DFT results

At the r²SCAN+rVV10 with HSE06 band edges level, the PdAs₂(100)/NdSF(001) interface (remark: this method failed a lab check: a barrier's change between two metals on one substrate; 4f levels left out) shows an n-SBH of 0.01 eV and a p-SBH of 2.04 eV.

According to DFT-r2SCAN, substitutional Pt on the Ti site at the Ti₅Si₃(0001)/Si(111) interface (incorporated dose: 1.95x10^14 at/cm2) (remark: another sort of site lies lower; the contact is strongly strained; a lone dopant may differ; an idealized interface; this method failed its lab check) has a substitutional impurity energy in the bulk of the silicon, referenced to the principal interfacial site of 1.89 eV, an energy change on moving the impurity from the main interface site to the Ti site in the first atomic layer of Ti₅Si₃ of 0.00 eV, an energy to move the dopant from the main interface site to the Ti site in the third atomic layer of Ti₅Si₃ of 1.04 eV, an energy change on moving from the main interface site to an interstitial site in the interior of Ti₅Si₃ of 0.58 eV and a ΔE (substituting for Ti in bulk Ti₅Si₃, relative to the main interface site) of 1.15 eV.

At the r²SCAN+rVV10 level, ScN(100) with a SiTe₂(0001) overlayer (remark: this method failed a lab check: work of separation) shows a work of separation per unit area of 0.55 J m⁻².

According to r²SCAN+rVV10, a Cd(0001) coating on SrHfO₃(001) has a film–substrate separation of 2.48 Å.

At the r²SCAN+rVV10 level, CoSi₂(110) with a monoclinic HfZrO₄(102̄) overlayer (remark: an idealized interface; this method failed its lab check) shows an inverse interface capacitance 1/Ci (ions frozen) of 1.6 m²/F and an added EOT (electronic response only) of 0.5 Å.

At the DFT-r2SCAN level, Si in place of Ge at the interface of Y3Ge5(0001) on Ge(111) (1.2×10¹⁴ per cm²) (remark: an idealized interface; this method failed its lab check) shows a segregation energy from bulk Ge of -0.01 eV, an energy of segregation to the interface from within Y₃Ge₅ of -0.02 eV and a solute partitioning energy from germanium into Y₃Ge₅ of 0.00 eV.

At the a dielectric-dependent hybrid+SOC level, K0.5Na0.5NbO3/SrZrO3 on BaTiO3(001) (remark: this method failed a lab check: barrier for electrons) shows a conduction band step from K₀.₅Na₀.₅NbO₃ to SrZrO₃ of 2.420 eV.

According to DFT-r2SCAN, crystalline Hf₃WC₄ on top of a-ZrO₂ (remark: a learned potential made the glass) has an electrode work function (WF) after interface cleavage of 3.205 eV and an unrelaxed work of separation of 2.331 J m⁻².

According to HSE06 with r²SCAN's spin-orbit shift, monolayer SnSe stacked on monolayer In2Se3-oct (remark: unreliable, as it has next to no gap) has a theoretical Eg(In₂Se₃-oct) of 1.504 eV and a theoretical Eg(SnSe) of 1.510 eV.

At the a dielectric-dependent hybrid+SOC level, YScO₃/PbTiO₃ on a (001) PbTiO₃ substrate (remark: this method failed a lab check: barrier for electrons) shows a conduction band step from YScO₃ to PbTiO₃ of -3.161 eV.

According to DFT-r2SCAN, largely disordered HfRu on top of a-ZrO₂, with 2 interfacial O atoms per nm² (remark: a learned potential made the glass) has an electrode work function (WF) after interface cleavage of 3.978 eV and an unrelaxed work of separation of 4.445 J m⁻².

According to r²SCAN+rVV10 with HSE06 band edges, ZnSb₂O₆(100) on TeO₂(101) has a valence band step from TeO₂ to ZnSb₂O₆ of -1.82 eV and a conduction band step from TeO₂ to ZnSb₂O₆ of -3.14 eV.

At the r²SCAN+rVV10 level, Ca₂AsI(101̄4) with a ScAlN₂(100) [wurtzite (11-20)] overlayer shows a work of separation per unit area of 0.95 J m⁻², a minimum distance across the interface d_min of 2.39 Å and an interface dipole potential step ΔV of 0.45 eV.

At the HSE06+SOC level, AlAs/GaAs₀.₉₃₇₅Sb₀.₀₆₂₅ on a (001) GaAs substrate shows a conduction band step from AlAs to GaAs₀.₉₃₇₅Sb₀.₀₆₂₅ of -0.137 eV, a valence band step from GaAs₀.₉₃₇₅Sb₀.₀₆₂₅ to AlAs of -0.701 eV, a theoretical Eg(AlAs) of 1.971 eV and a theoretical Eg(GaAs₀.₉₃₇₅Sb₀.₀₆₂₅) of 1.133 eV.

According to r²SCAN+rVV10, Na₄OI₂(001) with a Ba₂HfS₄(001) overlayer has a work of separation per unit area of 0.25 J m⁻², a minimum distance across the interface d_min of 3.09 Å and an interface dipole potential step ΔV of -0.12 eV.

According to DFT-r2SCAN, WSi₂(110)/Si(001) contact with S dopant atoms on interfacial Si sites (incorporated dose: 1.12x10^14 at/cm2) (remark: the reference site may not be converged; an idealized interface; this method failed its lab check) has a segregation energy from bulk Si of -2.28 eV, an energy of segregation to the interface from within WSi₂ of -2.62 eV and a solute partitioning energy from silicon into WSi₂ of 0.34 eV.